Calculated properties

MgUB2O7 (Pbcm) | r²SCAN | rms displacement of Mg along the a axis at 298 K: 0.070 Å | root mean square displacement (RMSD) of Mg along the crystallographic b axis at 298 K: 0.073 Å | u_rms of Mg along c at 298 K: 0.097 Å | rms displacement of U along the a axis at 298 K: 0.063 Å | root mean square displacement (RMSD) of U along the crystallographic b axis at 298 K: 0.072 Å | u_rms of U along c at 298 K: 0.079 Å